DFT results

r2SCAN+U predicts that VCrMg$_{14}$O$_{16}$ [P4/mmm] has a field gradient Vzz (Cr) of 13.6 ×10²¹ V/m², a field gradient's asymmetry (Cr) of 0.00, a quadrupole coupling size (Cr) of 49.3 MHz, a highest NQR line (Cr) of 24.7 MHz, a field gradient Vzz (V) of -1.55 ×10²¹ V/m² and a field gradient's asymmetry (V) of 0.00.
r2SCAN+U predicts that NiCa$_2$O$_4$ [I4/mmm] has a reflectance (450 nm) of 22 %, a reflectance (550 nm) of 24 %, a reflectance (633 nm) of 15 % and a reflectance (650 nm) of 15 %.
r2SCAN+U predicts that TlBi2CrO6 [R3] has a nearest neighbours (Cr–O) of 2.01 Å, a nearest neighbours (Tl–O) of 2.18 Å and a nearest neighbours (Bi–O) of 2.29 Å.
r2SCAN meta-GGA predicts that Ti3Ru2Pt [P4/mmm] has a reflectance (450 nm) of 55 %, a reflectance (550 nm) of 52 %, a reflectance (633 nm) of 52 % and a reflectance (650 nm) of 53 %.